Q: What does HSE06 give for Al2Se3S2 in Cm?
A: The ΔEf is -0.70 eV/atom.

Task: estimate the SevenNet-l3i5 (machine-learned potential) result for Fe2Pt3Ni7 in C2/m.
Answer: ΔEf -0.14 eV/atom

Q: What does SOGGA11 give for V2Os in P-3m1?
A: The ΔEf is -0.33 eV/atom.

Q: What does PBEsol give for Sc2FeIr2CoAl2 in P-4m2?
A: The ΔEf is -0.68 eV/atom.

Task: estimate the r2SCAN result for tungsten diphosphide in I4/mcm.
Answer: ΔEf -0.09 eV/atom

Task: estimate the N12 result for BaCaPb in P4/nmm.
Answer: ΔEf -0.42 eV/atom

Q: What does PBEsol give for CuBGe4N4 in P-43m (remark: doubtful: two programs disagree under PBEsol)?
A: The ΔEf is 1.39 eV/atom.

Task: estimate the PBEsol result for ordered MgSnS1.5Se0.5 in R-3m.
Answer: ΔEf -0.89 eV/atom

Task: estimate the WC result for K2Au2ZrTe4 in C222 (remark: doubtful: it includes the strain energy of another functional's geometry).
Answer: ΔEf -0.58 eV/atom

Q: What does PET-OMat-S (machine-learned potential) give for Ba4Cu8SnBiAs6 in I-42m?
A: The ΔEf is -0.46 eV/atom.

Task: estimate the optB88-vdW result for TaMoPt8 in Cmmm (remark: doubtful: it includes the strain energy of another functional's geometry).
Answer: ΔEf -0.29 eV/atom

Task: estimate the PET-OMat-S (machine-learned potential) result for PbBe3S3Se in Pmm2.
Answer: ΔEf -0.71 eV/atom